Cr2O3 (R-3c): calculated and measured properties

C12
- experiment: 148 GPa (eskolaite, 298 K)
- calculated, BEEF-vdW: 123 GPa
- calculated, r2SCANh: 159 GPa
- calculated, PBE+U: 135 GPa
- calculated, PBE0: 158 GPa
- calculated, MS2: 149 GPa
- calculated, r²SCAN: 149 GPa
- calculated, LDA: 153 GPa
- calculated, BLYP: 119 GPa
- calculated, GGA-PBE: 129 GPa
- calculated, r2SCAN+D4: 155 GPa
- calculated, vdW-DF3-opt2: 136 GPa
- calculated, HSE: 156 GPa
- calculated, vdW-DF2: 119 GPa
- calculated, GGA-PBEsol: 139 GPa

Bulk modulus
- experiment: 222 GPa (eskolaite, isothermal, pressure derivative assumed 4, high-pressure XRD)
- experiment: 232.2 GPa (α-Al2O3 type (trigonal), single crystal, 293 K, isothermal, Hill average, ultrasonic pulse)
- experiment: 224 GPa (corundum)
- experiment: 232.5 GPa
- calculated, BEEF-vdW: 197 GPa
- calculated, PBE0: 240 GPa
- calculated, vdW-DF3-opt2: 216 GPa
- calculated, optB88-vdW: 215 GPa
- calculated, rev-vdW-DF2: 214 GPa
- calculated, HSE: 239 GPa
- calculated, LDA: 227 GPa
- calculated, PBEsol, Reuss's bound at 300 K, on the crystal relaxed again in that: 213 GPa
- calculated, HSEsol: 254 GPa
- calculated, r2SCAN+U: 233 GPa
- calculated, GGA-PBEsol: 221 GPa
- calculated, PBE+D3: 214 GPa
- calculated, r²SCAN: 234 GPa
- calculated, AM05: 211 GPa

Static dielectric constant
- experiment: 12 (at 1.75-2 MHz)
- calculated, B3LYP: 11.1
- calculated, LDA: 20.3
- calculated, revPBE+D3: 14.8
- calculated, r2SCAN+D3, with HSE06's ε∞: 10.2
- calculated, BLYP: 15.5
- calculated, RPBE: 15.1
- calculated, r2SCAN+rVV10, with HSE06's ε∞: 10.1
- calculated, GGA-PBEsol: 16.3
- calculated, r2SCAN, with HSE06's ε∞: 10.3
- calculated, GGA-PBE: 15.3
- calculated, PBE+U: 11.5
- calculated, PBE0: 10.2
- calculated, revPBE: 15.1
- calculated, HSE: 10.3